compound & system & theory & remark & result \\
\hline
O-vacancy complex with 2 N in place of 2 neighboring O, near the interface between amorphous HfO$_2$ and the amorphous InGa$_3$Zn$_2$O$_8$ beneath it & at a depth of 0.2 Å in amorphous HfO$_2$ from interface 1 & DFT-HSE06 & one site in one model & net spin moment (charge state +4) 2 μB; largest Hirshfeld spin of one atom, on N (charge state +4) 0.95 μB \\
SiO2 on Si0.75Ge0.25(001) strained to Si & Si dangling bond (backed by two Si and one Ge, a centre of the Pb family) near the interface, 0.9 Å into the Si0.75Ge0.25 from interface 1 & DFT-HSE06 & one site in one model & net spin moment (charge state -1) 0.00 μB; length of the Si atom's shortest bond, to Si (charge state -1) 2.311 Å; intrinsic atomic orbital (IAO) charge of the Si atom (charge state -1) -0.28 e \\
C occupying one Si site near the interface between (1$\bar{1}$00)-oriented 4H-SiC and its SiO$_2$ overlayer & 4H-SiC side of interface 1, depth 2.0 Å, site with 4 C neighbors & DFT-HSE06 & one site in one model & net spin moment (charge state -1) 1 μB; length of the C atom's shortest bond, to C (charge state -1) 1.554 Å; intrinsic atomic orbital (IAO) charge of the C atom (charge state -1) -0.01 e; largest Hirshfeld spin of one atom, on C (charge state -1) 0.47 μB \\
defect complex of an oxygen vacancy and an added nitrogen atom near the a-Al$_2$O$_3$/a-InGa$_3$Zn$_2$O$_8$ heterointerface & at a depth of 0.3 Å in amorphous InGa$_3$Zn$_2$O$_8$ from interface 1 & DFT-HSE06 & one site in one model & net spin moment (charge state +1) 0.00 μB; length of the N atom's shortest bond, to O (charge state +1) 1.537 Å; intrinsic atomic orbital (IAO) charge of the N atom (charge state +1) -0.75 e \\
a vacancy of Sn in free-standing monolayer 1T-SnSe2 & - & DFT-HSE06 & the same atoms are lower as another defect; such sites, shapes and spins missed their lab check & net spin moment (charge +2) 0.0 μB; net spin moment (charge +1) 1 μB; net spin moment (charge 0) 0.0 μB; net spin moment (charge -1) 1 μB; net spin moment (charge -2) 0.0 μB \\
a Si dangling bond (backed by one Ge, one O and one Si) with B in place of the Si near the interface of HfO2/SiO2 on Si0.75Ge0.25(001) strained to Si & 0.6 Å into the Si0.75Ge0.25 from interface 1, the upper (001) face of Si0.75Ge0.25 against SiO2 & DFT-HSE06 & one site in one model & net spin moment (charge state 0) 0.00 μB; length of the B atom's shortest bond, to O (charge state 0) 1.354 Å; intrinsic atomic orbital (IAO) charge of the B atom (charge state 0) 0.05 e \\
Zn replacing B next to a vacant N site in a free-standing h-BN monolayer & - & DFT-HSE06 & such sites, shapes and spins missed their lab check & net spin moment (charge +1) 1 μB; distance from the Zn atom to its nearest neighbour, N (charge +1) 1.86 Å; Bader charge of the Zn atom (charge +1) 0.78 e; net spin moment (charge 0) 0.0 μB; distance from the Zn atom to its nearest neighbour, N (charge 0) 1.84 Å; Bader charge of the Zn atom (charge 0) 0.76 e \\
defect complex of an oxygen vacancy and an added sulfur atom near the a-Al$_2$O$_3$/a-InGaZn$_4$O$_7$ heterointerface & at a depth of 0.2 Å in amorphous Al$_2$O$_3$ from interface 1 & DFT-HSE06 & one site in one model & net spin moment (charge state 0) 0.00 μB; length of the S atom's shortest bond, to Zn (charge state 0) 2.243 Å; intrinsic atomic orbital (IAO) charge of the S atom (charge state 0) -0.65 e \\
an O vacancy near the interface of amorphous Al2O3 on amorphous InGaZnO4 & 5.1 Å into the amorphous Al2O3 from interface 2, at a site bonded to 3 Al & DFT-HSE06 & one site in one model & net spin moment (charge state 0) 0.00 μB; shortest distance across the vacancy, Al-Al (charge state 0) 2.56 Å \\
Ge_db + F (site back-bonded to three Ge) near the interface of a SiO$_2$ film on a Ge(001) substrate & z = 0.7 Å into Ge, with z = 0 at interface 1 & DFT-HSE06 & one site in one model & net spin moment (charge state 0) 0.00 μB; length of the F atom's shortest bond, to Ge (charge state 0) 1.744 Å; intrinsic atomic orbital (IAO) charge of the F atom (charge state 0) -0.51 e \\
an O vacancy with added NH near the interface of amorphous HfO2 on amorphous InGaZn4O7 & 0.6 Å into the amorphous InGaZn4O7 from interface 1 & DFT-HSE06 & one site in one model & net spin moment (charge state 0) 0.00 μB \\
defect complex of an oxygen vacancy and an added nitrogen atom near the a-HfO$_2$/a-In$_2$O$_3$ heterointerface & at a depth of 1.3 Å in amorphous In$_2$O$_3$ from interface 1 & DFT-HSE06 & one site in one model & net spin moment (charge state 0) 1 μB; length of the N atom's shortest bond, to In (charge state 0) 2.125 Å; intrinsic atomic orbital (IAO) charge of the N atom (charge state 0) -0.68 e; largest Hirshfeld spin of one atom, on N (charge state 0) 0.80 μB \\